Calculated properties

Calculations on Au7Ni2 in P-31m, trigonal with HSEsol+SOC yield a calculated band gap Eg of 0.00 eV. Calculations on Sn4Ge4SeSTe6 in Pm with PBEsol yield a calculated band gap Eg of 0.20 eV. With HSE06, we obtain for Sn3GeO8 in C222, orthorhombic a calculated band gap Eg of 3.35 eV. With HSE06, we obtain for Hf3Sn2O10 in R-3m, rhombohedral a calculated band gap Eg of 4.01 eV. With HSE03, we obtain for L10 FePt in P4/mmm, tetragonal a calculated band gap Eg of 0.00 eV. With HSE06, we obtain for Pt6Cu2Zn in Fmmm, orthorhombic (in the unit cell of Au6Cu2Zn) (remark: doubtful: it relaxed to a cell whose proportions differ from the given one's by over 8%) a calculated band gap Eg of 0.00 eV. Calculations on 6H-ZnS in P63mc, hexagonal ((10-10)-plane biaxial strain: +2%) with PBEsol yield a calculated band gap Eg of 1.88 eV. In the lab, unstrained ZnS (6H, P63mc) shows a band gap of 3.84 eV. With HSE06, we obtain for Ti2TaMoC3 in P-1, triclinic ((010)-plane biaxial strain: -0.5%) a calculated band gap Eg of 0.00 eV. With PBEsol, we obtain for CuAl6Sb2 in P-62m, hexagonal a calculated band gap Eg of 0.00 eV. Calculations on C6H10Cl4N4Sn in P-1 (at 4 GPa) with DD-r2SCANH yield a calculated band gap Eg of 3.17 eV. Calculations on Mn3AgAl4 in Pmmm, orthorhombic (in the unit cell of Mn3CuAl4) with PBEsol+DMFT yield a calculated band gap Eg of 0.00 eV. With r2SCAN+SOC, we obtain for YZr2Ge4 in Immm a calculated band gap Eg of 0.00 eV. Calculations on SnGe3SSe3 in I4mm, tetragonal with HSE06 yield a calculated band gap Eg of 0.54 eV. Calculations on TiVMn2S8 in P1, triclinic with HSE06 (remark: doubtful: the gap is so narrow that the bands may be crossed or inverted) yield a calculated band gap Eg of 0.11 eV. With optPBE-vdW, we obtain for Cd4ZnSe3STe in C2, monoclinic (ordered, space group Imm2, 20% unlike pairs) a calculated band gap Eg of 0.42 eV. Calculations on NiAl3 in Pmmm (-2.4% biaxial strain in the (010) plane) with v2-sregTM yield a calculated band gap Eg of 0.00 eV. Measurements on unstrained NiAl3 (Pnma) find a band gap of 0 eV (metallic, no gap). With r2SCAN, we obtain for Ge6SnSi3C6 in Pm, monoclinic ((001)-plane biaxial strain: -1%) a calculated band gap Eg of 0.53 eV. With PBEsol, we obtain for MnAl2Sn in P63/mmc, hexagonal a calculated band gap Eg of 0.00 eV. With HSE06, we obtain for PbVF6 in R-3, rhombohedral a calculated band gap Eg of 3.21 eV. Calculations on MoGaO4 in Cmmm, orthorhombic with r2SCAN yield a calculated band gap Eg of 0.00 eV. With vdW-DF-C09, we obtain for LiCuCl3 in Cmc21, orthorhombic a calculated band gap Eg of 0.00 eV. With DD-r2SCANH, we obtain for SiAs2O7 in P63/m, hexagonal a calculated band gap Eg of 7.38 eV. Calculations on Ba2HfSTe2Se in Immm (-0.8% biaxial strain in the (010) plane) with HSE06 yield a calculated band gap Eg of 0.81 eV. Calculations on VNbWRu3 in P4mm (on the lattice of TaNbWRu3) with PBEsol yield a calculated band gap Eg of 0.00 eV. Calculations on ZnHg2Te3 in Cmc21, orthorhombic with HSE06 yield a calculated band gap Eg of 0.65 eV. With optB88-vdW, we obtain for CeIrAl4Ga2 in P4/mmm, tetragonal ([110], [001] shear strain component = +4.5%) a calculated band gap Eg of 0.00 eV. Calculations on Al6AsSb5 in Pmm2 with SCAN yield a calculated band gap Eg of 1.08 eV. With WC, we obtain for TiAl3-type TaPd3 a calculated band gap Eg of 0.00 eV. With WC, we obtain for Ag2P2Se7 in C2/m, monoclinic a calculated band gap Eg of 0.00 eV. With r2SCAN+SOC, we obtain for GeSi8C in R3m, rhombohedral a calculated band gap Eg of 0.00 eV. Calculations on Sc3BP4 in R3m, rhombohedral with HSE06 yield a calculated band gap Eg of 1.57 eV. With optB88-vdW, we obtain for CH8N4O4S in P-1, triclinic a calculated band gap Eg of 5.28 eV.